CaZn₃As₃ (calcium zinc arsenide) (space group No. 194) / DFT-r2SCAN / mass per unit volume: 5.07 g/cm^3 / formation energy ΔE_cp relative to the most competing phases: 102 meV atom⁻¹ / cohesive energy: 2.70 eV per atom / Fermi-level density of states: 0.33 per eV per atom
V2MoRu (space group Fm-3m) / r2SCAN+rVV10 / mass per unit volume: 9.09 g/cm^3 / formation energy ΔE_cp relative to the most competing phases: -26 meV atom⁻¹ / cohesive energy: 5.95 eV per atom / Fermi-level density of states: 0.35 per eV per atom
Sc6Ga2N (space group Fm-3m) / DFT-r2SCAN / mass per unit volume: 4.16 g/cm^3 / formation energy ΔE_cp relative to the most competing phases: 67 meV atom⁻¹ / cohesive energy: 4.68 eV per atom / Fermi-level density of states: 0.88 per eV per atom
NbS (niobium monosulfide) (space group No. 129) / r2SCAN+rVV10 / mass per unit volume: 6.59 g/cm^3 / formation energy ΔE_cp relative to the most competing phases: 214 meV atom⁻¹ / cohesive energy: 5.88 eV per atom / Fermi-level density of states: 0.61 per eV per atom
CaMg7O8 (space group Fmmm) / DFT-HSE06 / mass per unit volume: 3.55 g/cm^3 / formation energy ΔE_cp relative to the most competing phases: 56 meV atom⁻¹
BaCuGeO (space group No. 139) / r2SCAN+rVV10 / mass per unit volume: 6.51 g/cm^3 / formation energy ΔE_cp relative to the most competing phases: 122 meV atom⁻¹ / cohesive energy: 4.66 eV per atom / Fermi-level density of states: 0.18 per eV per atom
V₂W₈Mo₂O₃₅ (vanadium tungsten molybdenum oxide) (space group No. 5) / r2SCAN+rVV10 / mass per unit volume: 6.13 g/cm^3 / formation energy ΔE_cp relative to the most competing phases: 37 meV atom⁻¹ / cohesive energy: 6.30 eV per atom
CsK(SH)(SeH) (space group No. 11) / r2SCAN+rVV10 / mass per unit volume: 2.85 g/cm^3 / formation energy ΔE_cp relative to the most competing phases: 37 meV atom⁻¹ / cohesive energy: 2.89 eV per atom
Hf₃TaWSi₃N (space group No. 188) / DFT-r2SCAN / mass per unit volume: 12.28 g/cm^3 / formation energy ΔE_cp relative to the most competing phases: 13 meV atom⁻¹ / cohesive energy: 6.97 eV per atom / Fermi-level density of states: 0.59 per eV per atom
Y₃Ir₃Al intermetallic (space group No. 63) / DFT-r2SCAN / mass per unit volume: 10.01 g/cm^3 / formation energy ΔE_cp relative to the most competing phases: 4 meV atom⁻¹ / cohesive energy: 6.29 eV per atom / Fermi-level density of states: 0.53 per eV per atom
KSbF6 (space group P42/mcm) / DFT-r2SCAN / mass per unit volume: 3.43 g/cm^3 / formation energy ΔE_cp relative to the most competing phases: -241 meV atom⁻¹ / cohesive energy: 3.82 eV per atom [lab value: KSbF6 (cubic, Ia-3): density = 3.457 g/cm³]
LiMg₁₄InSe₂S₁₄ (space group No. 123) / DFT-HSE06 / mass per unit volume: 3.07 g/cm^3